Calculations on the gas-phase dissociation SbCl3(NH3)⁺ → SbCl2(NH3)⁺ + Cl with ωB97M-V//ωB97X-D3(BJ) (remark: not checked against measurements) yield a fragmentation energy at 0 K of 0.83 eV. With PBEsol, we obtain for the Si adatom on Si-terminated C49 TiSi2(110) (top atoms shifted to the lowest form found in the cut's own cell) (remark: not checked against measurements; its lowest form is 2 × Si vacancy plus 3 × Si adatom; a lower form of the defect may exist; may not be converged with the cell's size; uses lower magnetic states in which it wasn't relaxed; another, rearranged cut of this plane is lower; this form of the face wouldn't be stable in equilibrium) an effective formation energy, measured from the perfectly stoichiometric bulk crystal at 300 °C of -1.78 eV.